DFT results

Formula & Case & Method & Remark & Thermodynamic threshold (T = 0 K) [eV] \\
\hline
gas-phase dissociative ionization e⁻ + TiCl3(OEt) → TiCl3⁺ + OEt + 2 e⁻ & - & ωB97M-V//ωB97X-D3(BJ) & not checked against measurements; a structure keeps a stray imaginary mode & 13.00 \\
the gas-phase dissociative electron attachment e⁻ + SbEtCl2 → SbCl2⁻ + C2H5 & - & CCSD(T)//ωB97X-D3(BJ) & not checked against measurements; a ground state's spin is unsure & 0.53 \\
gas-phase dissociative electron attachment e⁻ + Si(allyl)Cl3 → Si(allyl)Cl2 + Cl⁻ & - & r2SCAN-D4//ωB97X-D3(BJ) & not checked against measurements & 1.07 \\
dissociative (e,2e) ionization of gas-phase BH(NH2) to NH2⁺ and neutral BH & - & B2GP-PLYP-D3(BJ)//ωB97X-D3(BJ) & not checked against measurements & 16.20 \\
the gas-phase dissociative electron attachment e⁻ + MnO(OH) → Mn(OH)⁻ + O & - & r2SCAN-D4//ωB97X-D3(BJ) & not checked against measurements & 3.71 \\
gas-phase reaction e + C2F5 → C2F4 + F⁺ + 2e & parent molecule: pentafluoroethyl radical & PBE0-D3(BJ)//ωB97X-D3(BJ) & not checked against measurements & 20.58 \\
gas-phase dissociative ionization e⁻ + WO2Et2 → WO2Et⁺ + C2H5 + 2 e⁻ & - & B2GP-PLYP-D3(BJ)//ωB97X-D3(BJ) & not checked against measurements & 11.33 \\
dissociative attachment process e + GeH3(CF3) → H⁻ + GeH2(CF3) in the gas phase & - & CCSD(T)//ωB97X-D3(BJ) & not checked against measurements & 2.93 \\